With ωB97X-D3(BJ), we obtain for gaseous GeMe2F2⁺ (doublet, cation of: difluorodimethylgermane) a shortest central atom–ligand distance d(Ge–C) of 1.921 Å, a longest Ge(center)–C(ligand) distance of 2.242 Å, a Ge(center)–F(ligand) distance of 1.692 Å, an angle C-Ge-C of 107 °, a smallest angle between Ge–C and Ge–F bonds at the same Ge atom of 97 ° and a widest C–Ge–F angle of 120 °.
With LAK on r2SCAN geometries, we obtain for an O atom (bonded to 1 In, 1 Ga and 1 Zn at 1.86 to 2.12 Å) in amorphous In-Ga-Zn oxide (In:Ga:Zn = 2:2:1) (defect-free, quenched sample 7) (remark: such values missed their lab check; a learned potential made the glass) a ¹⁷O quadrupolar coupling constant C_Q of 3.75 MHz.
With r2SCAN with semicore states, we obtain for an O atom (bonded to 3 In and 1 Zn at 2.09 to 2.14 Å) in a-InZnO (In:Zn = 2:1) (pristine structure from quench run 2) (remark: such values missed their lab check; a learned potential made the glass) a ¹⁷O quadrupolar coupling constant C_Q of -2.54 MHz.
Calculations on a Ti atom (bonded to 1 C at 2.13 Å, 1 O at 2.41 Å and 4 Al at 2.76 to 3.10 Å; bonded to the added O; in the electrode's outer plane) at interstitial O (2.1 Å into the monoclinic HfO2(001) from the electrode's outer plane) in a stack of metal-insulator-metal stack (monoclinic HfO2(001), Ti3AlC(001) electrodes) with DFT-r2SCAN (remark: one small model of the interface; includes a wider rearrangement of the stack; the stack's own moments are left out) yield a ground-state atoms-in-molecules (AIM) charge on Ti of 1.11 e.